NEVPT2 gives magnesium tantalate (MgTa₂O₆) (Pbcn) a Ni²⁺ ³T_2 absorption band energy of 0.76 eV, an E(³T_1(F)) of Ni²⁺ of 1.31 eV and a Ni²⁺ ³A_2 → ³T_1(P) transition energy of 3.01 eV. NEVPT2 gives zinc tantalate (ZnTa₂O₆) (P3̄1m) a Ni²⁺ ³T_2 absorption band energy of 0.98 eV, an E(³T_1(F)) of Ni²⁺ of 1.67 eV and a Ni²⁺ ³A_2 → ³T_1(P) transition energy of 3.30 eV.